Computed values

Task: estimate the revTPSS result for Sc2Cd3SnO8 (space group Cm, no. 8) (uniaxially strained by +2% along [001]).
Answer: electron band mass 0.29 m₀

Task: estimate the GGA-PBEsol result for a sheet of GeSe (isotropic in-plane strain of +1.5%).
Answer: electron band mass 0.22 m₀

Task: estimate the r2SCAN+SOC result for PbTiO3 (space group P4mm, no. 99) (remark: doubtful).
Answer: electron band mass 0.95 m₀

Task: estimate the LAK result for orthorhombic NaOH (uniaxially strained by -1.5% along [100], zero transverse strain) (remark: doubtful: the cells may differ in a second way, such as a distortion that only some of them made, so their differences needn't come from the stated change).
Answer: electron band mass 0.50 m₀